First-principles data

* HfO2 (space group Pca21), Al on Hf's site next to Ti on Hf's site, charge 0, spin 1/2, about C1 symmetry, nucleus: O with 1 Al at 2.01 Å, 2 Hf at 2.05 to 2.17 Å and 1 O at 2.26 Å, 2.26 Å from the atom with the most spin: HSE06 (remark: a lower, rearranged state exists; the electron may be partly the host's own) smallest-magnitude principal value of the ¹⁷O hyperfine tensor -18.8 MHz, intermediate-magnitude principal value of the ¹⁷O hyperfine tensor -19.6 MHz, ¹⁷O HFC principal value A_ii (greatest in magnitude) -134 MHz, core contribution to the ¹⁷O Fermi contact term 32.3 MHz